Within r2SCAN on HSE06 geometries, Sc on Mg's site next to a vacancy of Mg in MgO in Fm-3m (charge 0, spin 1/2, about Cs symmetry, nucleus: O with 5 Mg at 2.14 to 2.22 Å, with the most spin) (remark: HSE06, which gave the structure, may spread the hole too far) is found to have a ¹⁷O nuclear quadrupole coupling e²Qq/h of -10.9 MHz and a spin density integrated over the atom's Voronoi cell of 0.597 electrons.
interstitial carbon close to the interface of SiO2 with the (1-100) face of 4H-SiC (1.2 Å from interface 2 on the a-SiO2 side, q = +2: 1 C + 3 Si neighbours, q = -2: 4 Si neighbours) was studied in HSE (remark: one site in one model; includes a wider rearrangement of the stack; its rebonding leaves an atom further out short of a bond; the defect moves or rebonds away from this site; its depth differs with its charge; this method missed its lab check), where its ε(+2/+1) − E_VBM, 4H-SiC equals 0.13 eV, its +2/+1 transition level below the CBM of 4H-SiC equals 3.00 eV, its E_t − E_v (+2/+1), a-SiO2 equals 2.63 eV and its (+2/+1) charge transition level below the CBM of amorphous SiO2 equals 4.84 eV.
Within RPBE + harmonic transition-state theory on rescaled r2SCAN geometries and vibrations, Br diffusing interstitially in pentatitanium trisilicide in No. 193 (least favorable direction for diffusion, contained in the (001) plane) (remark: not checked against measurements; one saddle of the network is mostly a move of host atoms, with an assumed prefactor) is found to have a log10 diffusivity (m²/s, T = 100 °C) of -88.1, a log10 diffusivity (m²/s, T = 400 °C) of -51.1, a log10 diffusivity (m²/s, T = 800 °C) of -33.9, an apparent activation energy of the diffusion coefficient at 400 °C of 6.15 eV and a common logarithm of the diffusion frequency factor D₀ in m²/s at 400 °C of -5.1.
Within r2SCAN+rVV10//rev-vdW-DF2, the reaction Ni(CH2CHCH2)(Cp)* → Ni(CH2CHCH2)* + (Cp)* on Ni-terminated δ-Ni2Si(100) (axes b < a < c) precovered with 13.4 Si per nm² (slab cell with a surface area of 1.05 nm²) (remark: the same calculation in rev-vdW-DF2 missed its lab check on clean surfaces' barriers; the surface itself rearranges; DFT didn't follow the whole path) is found to have a barrier height from the adsorbed reactant to the transition state of 0.54 eV.
Within LAK on r2SCAN geometries, an In atom (bonded to 6 O; 3.69 Å from the defect) at an O vacancy (charge +2; the missing O was bonded to 3 In and 1 Zn; nearest metals Zn at 2.2 Å, In at 2.4 Å, In at 2.5 Å, In at 2.6 Å and In at 3.0 Å) in amorphous oxide with a metal composition of In:Ga:Zn = 5:1:3 (remark: such values missed their lab check, which had only other elements; a learned potential made the glass) is found to have an indium-115 quadrupolar coupling C_Q of -136 MHz.
An O atom (bonded to 1 In and 2 Zn; 3.28 Å from the defect) at an O vacancy (charge 0; the missing O was bonded to 1 Ga and 3 Zn; nearest metals Ga at 1.6 Å, Zn at 1.7 Å, Zn at 1.9 Å, Zn at 2.4 Å and Zn at 3.4 Å) in amorphous In-Ga-Zn oxide (In:Ga:Zn = 2:1:3) was studied in LAK on r2SCAN geometries (remark: such values missed their lab check; a learned potential made the glass), where its C_Q (e²qQ/h) of ¹⁷O equals 5.51 MHz.
Within HISS, Ga_Hf defect near the interface between amorphous HfO2 and the amorphous In3GaZn2O8 beneath it (0.1 Å into the amorphous In3GaZn2O8 from interface 1, at a site bonded to 6 O, Fermi level at the VBM of amorphous In3GaZn2O8, against α-Ga and hcp Hf) (remark: one site in one model; a hybrid's energy for a metal is a doubtful reference; not checked against measurements) is found to have a formation energy, charge state +1 of 5.19 eV, a formation energy, charge state 0 of 7.38 eV and a formation energy, charge state -1 of 8.71 eV.
Within PBE0-D3(BJ)//ωB97X-D3(BJ), the gas-phase oxidative addition Ru(CH3)Cp(CO) + CH3CH2I → Ru(C2H5)(CH3)CpI(CO) (remark: the same calculation in ωB97M-V missed its lab check on activation energies; backside and radical paths weren't searched) is found to have an enthalpy of the singlet transition state relative to the separated reactants at 298 K of 28.3 kJ/mol.
A Zn atom (bonded to 5 O at 1.96 to 2.20 Å) in amorphous oxide with a metal composition of In:Ga:Zn = 2:1:2 (pristine, quenched model 7) was studied in r2SCAN with semicore states (remark: such values missed their lab check; a learned potential made the glass), where its C_Q(⁶⁷Zn) equals 10.8 MHz.
An Al atom (bonded to 4 O at 1.77 to 1.85 Å and 1 Cl at 2.36 Å; bonded to the added Cl; 0.3 Å into the amorphous InGaZnO4 from the interface) at an O vacancy with added 2 Cl (charge 0; 0.4 Å into the amorphous InGaZnO4 from the interface) in a stack of amorphous InGaZnO4 with an amorphous Al2O3 overlayer was studied in HSE (remark: one small model of the interface; includes a wider rearrangement of the stack), where its ground-state intrinsic atomic orbital (IAO) charge on the aluminum atom equals 1.18 e.
Within DD-PBE0 on HSE06 geometries, a nearest-neighbor Al_Si–Mg_Si pair in 4H-silicon carbide (4H polytype, charge -1, spin 1, on the hexagonal site of Si and the quasi-cubic site of Si, about Cs symmetry, nucleus: C with 3 Si at 1.85 to 1.86 Å and 1 Al at 1.99 Å, 3.01 Å from the atom with the most spin) is found to have an A_iso(¹³C) of 8.54 MHz, an anisotropic ¹³C HFC A_aniso (A∥ = A_iso + 2A_aniso) of 3.79 MHz and a spin density integrated over the atom's Voronoi cell of 0.072 electrons.
An In atom (bonded to 5 O; 3.81 Å from the defect) at an O vacancy (charge +2; the missing O was bonded to 1 Ga and 3 Zn; nearest metals Zn at 2.1 Å, Zn at 2.3 Å, Ga at 2.9 Å, Zn at 2.9 Å and Zn at 3.4 Å) in amorphous oxide with a metal composition of In:Ga:Zn = 1:1:2 was studied in HSE06 on r2SCAN geometries (remark: such values missed their lab check, which had only other elements; a learned potential made the glass), where its indium-115 quadrupolar coupling C_Q equals 209 MHz.
an adlayer of dmap on Al-terminated NiAl(100) (1.0 nm² cell, dmap: 1-dimethylamino-2-propoxide) was studied in rev-vdW-DF2 (remark: not checked against measurements), where its adlayer energy of formation normalised per adsorbate, 1.0 adsorbates per nm², reference gases CH4, H2O, NH3 and H2 equals 1.82 eV, its adlayer energy of formation normalised per adsorbate, 2.0 adsorbates per nm², reference gases CH4, H2O, NH3 and H2 equals 2.01 eV, its adlayer energy of formation normalised per adsorbate, 3.0 adsorbates per nm², reference gases CH4, H2O, NH3 and H2 equals 2.40 eV and its adlayer energy of formation normalised per adsorbate, 4.0 adsorbates per nm², reference gases CH4, H2O, NH3 and H2 equals 2.59 eV.
an O vacancy near the interface in HfO2/SiO2/Si(001) (depth 0.1 Å into a-HfO2 from the second SiO2–HfO2 interface (interface 3), mixed 2 Hf + 1 Si coordination) was studied in TASK (remark: one site in one model; a lower structure may be missing; the same calculation in HSE06 missed its lab check), where its effective U for charge state +1 equals -2.12 eV.
Within r2SCAN+rVV10, the reaction HF(g) → HF(surface, split or whole) on reconstructed α-cristobalite SiO2(101) with NH2, after adsorbing 2.5 HF per nm² (1.63 nm² slab cell) (remark: not checked against measurements; the surface is metastable, as it has a lower form) is found to have an average ΔE of reaction over the coverage range from zero to the present coverage of -1.28 eV and an avg. reaction energy, initial coverage 1.2 nm⁻², final coverage as stated of -1.39 eV.
a freestanding (011)-oriented nonpolar Pbcn Hf0.5Zr0.5O2 thin film with a thickness of 8 cation layers (3 H2O adsorbed on each side of the slab per 38 Å² cell, Hf and Zr on alternating planes, indexed to a 4.9 × 5.7 × 5.2 Å bulk cell) was studied in r2SCAN+rVV10 (remark: not checked against measurements; sensitive to the arrangement of H), where its mean bond length of oxygen with 2 cation neighbours on the face of higher vacuum level E_vac equals 1.99 Å, its average net Bader charge of O with 2 cation neighbors at the face with the higher E_vac equals -1.28 e, its mean bond length of oxygen with 3 cation neighbours on the face of higher vacuum level E_vac equals 2.11 Å, its average net Bader charge of O with 3 cation neighbors at the face with the higher E_vac equals -1.33 e, its average bond length of OH bonded to 1 cation on the surface with the higher vacuum level equals 2.08 Å and its average Bader charge of OH bonded to 1 cation on the surface with the higher vacuum level equals -0.69 e.
Within r2SCAN + one-dimensional multiphonon theory with HSE06 coupling, a nearest-neighbor C_N–V_N pair in beta-silicon nitride (at N sites with 3 Si neighbors (average 1.73 Å) and 3 Si neighbors (average 1.74 Å), spin moment 0 μB in the +2 charge state and 1 μB in the +1 charge state, with the +1 charge state in a metastable structure) (remark: one charge is never the lowest (negative U); from an extrapolated curve; other routes probably dominate; depends on where the coupling is taken; such values missed their lab check badly, and real capture can be far faster) is found to have an electron capture cross-section σ_n at 300 K via direct multiphonon emission, defect charge q = +2 before capture of 3e-20 cm².
Al(CH3)2Cl2 adsorbed on Al/Cu-terminated θ-CuAl2(101) was studied in rev-vdW-DF2, where its shortest interfacial Cl–Al bond, adsorbate Cl to surface Al equals 2.37 Å, its d_max(Al-C) within the adsorbate equals 1.96 Å and its d_max(Al-Cl) within the adsorbate equals 2.36 Å.
The reaction Na-O + NH3 → Na-NH2 + H-O of one molecule with one Na-O bond in amorphous Na2Si2O5 network (scissile Na–O bond of 2.2 Å, picked for low TS and product energy, attacked Na bound to 3 O, leaving O bound to 1 Si and 2 Na at angles of 87° and 145° to the bond) was studied in r2SCAN+rVV10 (remark: barely checked against measurements; a learned potential made the glass; other bonds change too; probably about 0.2 eV too low, to judge by coupled cluster on molecules; the search is unsure in glasses with a metal), where its reaction barrier measured from the molecule's most stable state beside the bond equals 0.98 eV.
Within r2SCAN with semicore states, an O atom (bonded to 3 In and 1 Zn at 2.04 to 2.24 Å) in amorphous In-Zn oxide (In:Zn = 2:1) (defect-free, quenched sample 8) (remark: such values missed their lab check; a learned potential made the glass) is found to have a C_Q (e²qQ/h) of ¹⁷O of 1.34 MHz.
Within RPBE//rev-vdW-DF2, the SiHCl3* → SiHCl2* + Cl* step on Si-terminated TaSi2(10-12) at a N(CH3)2 precoverage of 3.9 nm⁻² (slab cell with a surface area of 1.53 nm²) (remark: the layer rearranges into a higher form than its reference, and a lower one may exist; the barrier may be too low, as DFT didn't follow the whole path) is found to have an E_a,rev (from separately adsorbed products) of 0.31 eV.
the reaction Ta(CH3)3Cl2* + H* → Ta(CH3)3Cl* + HCl* on Al-terminated Al3Ta(110) precovered with 17.2 H per nm² (slab cell with a surface area of 1.4 nm²) was studied in harmonic transition-state theory on rev-vdW-DF2 (remark: this method missed its lab check on clean surfaces' barriers; the surface itself rearranges; the layer rearranges into a higher form than its reference, and a lower one may exist; the barrier may be too high, as the path starts above the reactants' lowest state; the search may have missed a lower arrangement of the layer; may include a further rebuilding of the surface; the path's real top is probably higher; a lower path may have been missed; only an estimate, as no saddle converged; may be too fast, as any rise to the separated fragments isn't counted), where its base-10 logarithm of the per-site forward rate constant in s⁻¹ at 200 °C and unit coverages equals -19.7, its base-10 logarithm of the per-site forward rate constant in s⁻¹ at 300 °C and unit coverages equals -13.6 and its base-10 logarithm of the per-site forward rate constant in s⁻¹ at 400 °C and unit coverages equals -9.3.
Within B3LYP-D4/C-PCM, IM3 of Si–N bond cleavage by F⁻(aq), SiF3–NHSi(CH3)3 model cluster of SiCN (3 further explicit waters, etchant at 1 mol/L, associative path; at this point: adduct) is found to have a d(Si–N) for the bond to the leaving group of 1.971 Å, an interatomic distance between Si and O in the new bond of 1.748 Å and an angle subtended at the central atom by the added group and the leaving group of 90 deg.
A Mn_Al center in alpha-alumina (charge 0, spin 2, about C1 symmetry, nucleus: Al with 6 O at 1.85 to 1.97 Å, 2.81 Å from the atom with the most spin) was studied in PBEsol on HSE06 geometries (remark: the sign means little, as η is near 1), where its ²⁷Al quadrupolar coupling constant equals 1.69 MHz.